Formula & Space group & Case & Method & Remark & Result \\
\hline
Pd8Si2P & C2/m, #12 & - & GGA-PBEsol & - & formation energy -0.62 eV per atom \\
ScVO3 & Pnma & (001) surface, 7.5 Å film & r2SCAN+rVV10 & - & largest spin moment on one atom 1.614 μB \\
Sr2In & P31m & Hg substituting for In (6-fold site), 1 in 9 & GGA-PBEsol & - & density of states within about 0.4 eV of the Fermi level 0.958 states/eV per atom \\
PdCoAs6 & C2/m, #12 & neutral oxygen interstitial, 32-atom cell & r²SCAN & - & largest shift of a host atom 0.487 Å \\
Ga2PtZr(001) slab & Pnma, #62 & 19.7 Å film & HSE & - & density of states within about 0.2 eV of the Fermi level 0.306 states/eV per atom \\
BiNa2Cs & Pmmn, #59 & - & r²SCAN & - & formation energy -0.51 eV per atom \\
L12 SnNi3 & - & - & r²SCAN & - & density of states within about 0.4 eV of the Fermi level 0.765 states/eV per atom \\
YCoSb2 & P4/nmm & (100) surface, 8.5 Å film & r²SCAN & - & density of states within about 0.2 eV of the Fermi level 0.381 states/eV per atom; spin polarisation near the Fermi level 15.67 %; largest spin moment on one atom 1.338 μB \\
tripotassium vanadate (K3VO4) & I-42m, #121 & (100) face, 13.9 Å film & GGA-PBEsol & - & electron affinity 1.82 eV \\
TiAlSiN(10-10) slab & P6_3mc, #186 & 7.4 Å film & SOGGA & doubtful: the cells may differ in a second way, such as a distortion that only some of them made, so their differences needn't come from the stated change & density of states within about 0.2 eV of the Fermi level 0.670 states/eV per atom \\
Ca2Zn3Ge & Pmc21 & (010) surface, 7.7 Å film & HSE & doubtful: it includes the strain energy of another functional's geometry & surface energy 0.95 J/m² \\
HfScBa2O6 & Fm-3m, #225 & neutral oxygen self-interstitial, 30-atom cell & r²SCAN & - & largest shift of a host atom 0.680 Å \\